trigonal Ba₂CaTe₃ in P3̄m1, no. 164; r2SCAN+rVV10; number of 5p electrons per barium atom in filled states 6.0; occupied Ba 5p band center relative to the valence band maximum -12.67 eV; number of 5s electrons per tellurium atom in filled states 1.9; occupied Te 5s band center relative to the valence band maximum -9.57 eV; number of 5p electrons per tellurium atom in filled states 5.4; occupied Te 5p band center relative to the valence band maximum -1.22 eV
monoclinic C₄H₆CuN₆S₂ in P2₁/c, no. 14; r2SCAN+rVV10; number of 3d electrons per copper atom in filled states 9.4; occupied Cu 3d band center relative to the valence band maximum -2.85 eV; number of 2p electrons per carbon atom in filled states 2.2; occupied C 2p band center relative to the valence band maximum -6.30 eV; number of 2p electrons per nitrogen atom in filled states 3.5; occupied N 2p band center relative to the valence band maximum -5.81 eV
tetragonal Mg₂Ga₉Sn in P4/mmm, no. 123; r²SCAN; number of 5p electrons per tin atom in filled states 2.2; DOS-weighted average of E − EF over occupied Sn 5p states -4.08 eV
orthorhombic EuAuGe in Imm2, no. 44; r²SCAN; number of 4s electrons per germanium atom in filled states 1.4; DOS-weighted average of E − EF over occupied Ge 4s states -8.88 eV; number of 4p electrons per germanium atom in filled states 2.9; DOS-weighted average of E − EF over occupied Ge 4p states -3.15 eV
Ba2Zn2In in C2/m; r²SCAN; number of 5p electrons per indium atom in filled states 3.4; DOS-weighted average of E − EF over occupied In 5p states -1.52 eV
Ca6P2NBr3 in C2/m; r2SCAN+rVV10; number of 3p electrons per phosphorus atom in filled states 5.0; occupied P 3p band center relative to the valence band maximum -0.70 eV; number of 2p electrons per nitrogen atom in filled states 4.9; occupied N 2p band center relative to the valence band maximum -0.98 eV; number of 4p electrons per bromine atom in filled states 5.7; occupied Br 4p band center relative to the valence band maximum -4.37 eV
KAlMo2O8 in P-3m1; r²SCAN; number of 3p electrons per potassium atom in filled states 6.0; occupied K 3p band center relative to the valence band maximum -10.86 eV; number of 3p electrons per aluminum atom in filled states 0.6; occupied Al 3p band center relative to the valence band maximum -4.42 eV; number of 4d electrons per molybdenum atom in filled states 3.4; occupied Mo 4d band center relative to the valence band maximum -3.71 eV
Mn2Ni5Ge in Pbam; r²SCAN; number of 4p electrons per germanium atom in filled states 3.3; DOS-weighted average of E − EF over occupied Ge 4p states -4.82 eV
triclinic BaCu(SO₄)₂ in P1̄, no. 2; r2SCAN+U; number of 2p electrons per oxygen atom in filled states 4.9; occupied O 2p band center relative to the valence band maximum -2.98 eV
tetragonal Li₅Pt₂H₉ in I4/mcm, no. 140; r²SCAN; number of 5d electrons per platinum atom in filled states 9.0; occupied Pt 5d band center relative to the valence band maximum -4.15 eV; number of 1s electrons per hydrogen atom in filled states 1.3; occupied H 1s band center relative to the valence band maximum -5.17 eV
monoclinic Tl₂CaBr₈ in C2/m, no. 12; r2SCAN+rVV10; number of 6s electrons per thallium atom in filled states 1.2; occupied Tl 6s band center relative to the valence band maximum -5.88 eV; number of 6p electrons per thallium atom in filled states 1.4; number of 4p electrons per bromine atom in filled states 5.4; occupied Br 4p band center relative to the valence band maximum -1.31 eV
Pd6Cu2Sb in C2/m; r²SCAN; number of 4d electrons per palladium atom in filled states 9.4; DOS-weighted average of E − EF over occupied Pd 4d states -2.82 eV; number of 3d electrons per copper atom in filled states 9.8; DOS-weighted average of E − EF over occupied Cu 3d states -2.29 eV; number of 5s electrons per antimony atom in filled states 1.5; DOS-weighted average of E − EF over occupied Sb 5s states -10.66 eV